Simulation summary

| Formula | Symmetry | Theory | Remark | Calculated E_g [eV] | measured |
|---|---|---|---|---|---|
| BaCaZr2O6 | Imm2 | HSE12 | - | 5.74 | - |
| CuAgHgSnSe2Te2 | C2, No. 5 | LAK | - | 0.00 | - |
| luzonite-type In0.25Ga0.75As | - | DFT (PBEsol) | doubtful: the gap is so narrow that the bands may be crossed or inverted | 0.08 | In0.25Ga0.75As (alloy, F-43m): band gap = 1.18 eV (film, strained on GaAs, optical measurement) |
| VRhSb | F-43m, No. 216 | hybrid DFT (HSE06) | - | 0.00 | - |